Simulation summary

crystal, space group, method, modulus of rigidity [GPa], Young modulus [GPa], Poisson's ratio σ, calculated density [g/cm^3], bulk modulus [GPa], universal anisotropic index, experiment
Zr2SnSiTe2, P-4m2, r2SCAN, 57.7, 143, 0.24, 7.10, 89.1, 0.65, -
NiAsP, Pmn21, r2SCAN, 79.2, 199, 0.26, 6.09, 138, 1.1, -
LaPO, #63, r2SCAN, 43.9, 111, 0.27, 5.41, 78.7, 0.24, -
Y3RuI3, P21/m, r2SCAN+rVV10, 19.0, 47.3, 0.24, 5.63, 29.8, 0.23, -
high-pressure clinoenstatite (MgSiO3), -, r2SCAN, 84.1, 205, 0.22, 3.30, 112, 0.72, "bulk modulus 106.4 GPa (high-pressure clinoenstatite, 300 K, isothermal, uncertainty 17 GPa); MgSiO3 (orthorhombic): Poisson's ratio 0.216 (single crystal, 298 K, Hill average from single-crystal elastic constants, Brillouin scattering); MgSiO3 (perovskite, Pnma): shear modulus 175 GPa (298 K); MgSiO3 (phase not stated): Young's modulus 90 GPa (ceramic), density 3.192 g/cm³ (298 K, monoclinic crystals)"
Ta-Cu-Ga compound TaCuGa2, #123, r2SCAN, 85.5, 218, 0.27, 10.9, 160, 0.05, -
nickel tin antimonide Ni5SnSb, #123, r2SCAN, 53.3, 144, 0.35, 9.12, 161, 0.90, -
Ca-Y-Zn compound Ca2YZn6, #191, r2SCAN, 23.7, 62.0, 0.31, 4.97, 48.9, 1.3, -